Computed values

According to DFT-PBE, gamma′-Fe4C [Pm-3m] (spins ferromagnetic) has a magnetization M of 1.62 μB/atom.

At the DFT-PBEsol level, the indium aluminum phosphide In5AlP6 [Cm] (uniaxial strain ∥ [001]: -3%, transverse dimensions constant) shows an effective mass of electrons of 0.09 mₑ.

According to PET-MAD-S 1.6 (machine-learned potential), the zirconium niobium silicide ZrNb3Si4 [Pm] has a volume per atom of 15.8 A^3/atom.

In experiments on MnS2 (cubic, Pa-3), the density is 3.463 g/cm³. At the DFT-PBEsol level, the manganese sulfide MnS2 [Pa-3] (FM spin arrangement) shows an a-axis length of 5.437 Å, a crystallographic density D_x of 4.920 g/cm³ and an average nearest-neighbor distance of 2.255 Å.

Experiment gives Co (hexagonal, P63/mmc) at ambient pressure a saturation moment per atom of 1.715 μB (near 0 K). At the DFT-PBEsol level, hcp Co [P63/mmc] (at 5 GPa) shows a magnetization M of 1.56 μB/atom.

When unstrained C (diamond, Fd-3m) is measured, the highest zone-centre phonon is 1331 cm⁻¹ (Raman). At the DFT-PBE level, diamond (C) ((110) plane strained biaxially by +3%, remaining dimensions unchanged) (remark: without LO-TO splitting) shows an ω_max(Γ) of 1264 cm^-1.

At the MACE-MPA-0 (machine-learned potential) level, Ga3NAs2 [P3m1] (+1% uniaxial strain along [0001]) shows an elastic strain energy of 0.713 meV per atom and a uniaxial stress (+ tensile, − compressive) of 1.161 GPa.

According to DFT-PBE, HfPtS4 [P2/m] (-1.2% biaxial strain in the (100) plane) has a hole effective mass (harmonic mean over directions) of 0.605 mₑ.